Calculated properties

crystal & space group & case & functional & remark & result \\
\hline
bare Cu(111) & - & reaction [C6H13S]* + Ru(EtCp)2 → EtCp* + [C6H13S]Ru(EtCp) (Ru(EtCp)2 = bis(ethylcyclopentadienyl)ruthenium) at a full inhibitor layer of hexanethiol (bound by HexSH → C6H13S* + ½ H2; 6.1 per nm²), 1.48 nm² cell, gas at 10 Pa & transition-state theory on r²SCAN+rVV10 & not checked against measurements; a structure isn't fully relaxed; an inhibitor lifts off the surface, over an unknown barrier; from a constrained structure, not a true saddle; its electronic state is in doubt; the final products' energy is unknown; with estimated vibrations & log10 of the net rate per site in s⁻¹, ignoring competing reactions (150 °C) -79.0; log10 of the net rate per site in s⁻¹, ignoring competing reactions (250 °C) -64.0; log10 of the net rate per site in s⁻¹, ignoring competing reactions (350 °C) -53.8 \\
Hf(HI)(NH) adsorbate on the Hf/N-terminated HfN(100) facet & - & - & rev-vdW-DF2 & the program warned about an electronic state; some starts fell apart, so it may be short-lived & Hf-N bond length within the adsorbate 2.00 Å; N-H bond length within the adsorbate 1.02 Å \\
SiOCH, modeled as methylated amorphous SiO$_2$ with 2.8 Si-CH$_3$ and 1.4 OH per nm² & - & bis(acetylacetonato)dicarbonylruthenium adsorbed on a full inhibitor layer of bis(dimethylamino)dimethylsilane (bound by SiMe2(NMe2)2 + H* → SiC4H12N* + C2H7N; 0.7 per nm²), 1.45 nm² cell, gas at 10 Pa & transition-state theory on ωB97M-V//r²SCAN+rVV10 & not checked against measurements; one patch of a glass that a learned potential made; the slab may have a lower form; with estimated vibrations & log10 of the equilibrium fractional coverage by the intact molecule, ignoring reactions (250 °C) -7.1 \\
the gas-phase dissociative ionization e⁻ + V(O)Me3 → VMe3 + O⁺ + 2 e⁻ & - & - & CCSD(T)//ωB97X-D3(BJ) & not checked against measurements; some of this molecule's thresholds have a large triples correction & thermochemical threshold energy at 0 K 20.64 eV \\
MoN & Pnma & Si on N's site, rich limits set by the pure elements or spontaneous vacancies, ignoring other compounds & PBEsol on r²SCAN geometries & not checked against measurements; the perfect host can distort, which makes this less sure & solution energy (Mo-rich, Si from bulk Si) 2.98 eV; solution energy (N-rich, Si from bulk Si) 4.05 eV \\
silicon (100)-(2×1) with a single hydrogen on each dimer atom & - & etch step (*O)(*Si)(*SiH)SiH + HCl(g) → (*O)(*Si)SiHCl + *SiH2 (HCl breaking the Si-Si dimer bond; O inserted in one of its back bonds), 1.18 nm² cell & ωB97M-V//r²SCAN+rVV10 with a CCSD(T) cluster correction & r2SCAN+rVV10 missed its lab check on barriers & activation barrier (from the adsorbed state) 1.80 eV; transition-state energy (relative to the separated reactants) 1.51 eV; reverse barrier 2.82 eV \\
amorphous Al5Mo & - & melt-quenched & r²SCAN on PBEsol geometries & a learned potential made the glass & density of states at the Fermi level 0.37 states/(eV atom); energy above the R-3c crystal 0.214 eV/atom \\
amorphous In-Ga-Zn oxide (In:Ga:Zn = 2:1:1) & - & O atom (bonded to 3 In; to 4 In without the defect; 3.77 Å from the defect) at an O vacancy holding one H (charge -1; as H on metal; the missing O was bonded to 3 In and 1 Ga; nearest metals In at 1.8 Å, In at 2.4 Å, Ga at 2.6 Å, In at 3.5 Å and In at 3.6 Å) & r2SCAN & not checked against measurements; a learned potential made the glass; it may ionize in a larger cell; metals trap two of the electrons, and in HSE06 such forms are almost never as stable as charge +1; includes a lasting rearrangement of the glass; without the cell's charged background, about 0.2 eV higher per unit of positive charge; with the core hole its sign may differ & initial-state O 1s binding-energy shift (relative to its element's mean in the defect-free film) -0.35 eV; initial-state O 1s binding-energy shift (relative to the same atom without the defect) -0.30 eV \\
amorphous phase of In-Ga-Zn-O with 5:1:3 cation stoichiometry & - & Zn atom (bonded to 4 O; 3.25 Å from the defect) at an O vacancy holding two H (charge +2; as one H on metal and a hydroxyl; the missing O was bonded to 2 In and 1 Zn; nearest metals In at 2.0 Å, In at 2.1 Å, Zn at 2.3 Å, In at 3.2 Å and Zn at 3.3 Å) & LAK on r²SCAN geometries & such values missed their lab check; a learned potential made the glass & quadrupole coupling C_Q of ⁶⁷Zn -18.1 MHz \\
InGaZnO$_4$ in the amorphous phase & - & O atom (bonded to 1 In, 1 Ga and 1 Zn; 3.71 Å from the defect) at interstitial H (charge +1; as a hydroxyl; nearest metals Ga at 2.4 Å, Zn at 2.5 Å, Zn at 2.7 Å, Zn at 2.8 Å and Ga at 3.0 Å) & LAK on r²SCAN geometries & such values missed their lab check; a learned potential made the glass & quadrupole coupling C_Q of ¹⁷O 5.26 MHz \\
reaction Mo(CH2CCH2)Cp(CO)2* → MoCp(CO)2* + CH2CCH2* on Mo(111) & - & - & harmonic transition-state theory on r²SCAN+rVV10//rev-vdW-DF2 & the same calculation in rev-vdW-DF2 missed its lab check on barriers & log10 of the forward rate constant in s⁻¹ (200 °C) 6.5; log10 of the forward rate constant in s⁻¹ (300 °C) 7.7; log10 of the forward rate constant in s⁻¹ (400 °C) 8.5; log10 of the backward rate constant in s⁻¹ (300 °C, per site at unit coverages) 3.9 \\
monoclinic HfO2 & P21/c & Mn on Hf's site, in the growth that favours it most, with chemical potentials relative to the elements of -2.88 eV for Mn and -8.09 eV for Hf & r²SCAN with HSE06 band edges & not checked against measurements & formation energy with Fermi level at valence band top (charge +1) 0.79 eV; formation energy with Fermi level at valence band top (charge 0) 1.38 eV; formation energy with Fermi level at valence band top (charge -1) 3.70 eV; formation energy with Fermi level at valence band top (charge -2) 6.71 eV; formation energy with Fermi level in mid gap 0.86 eV \\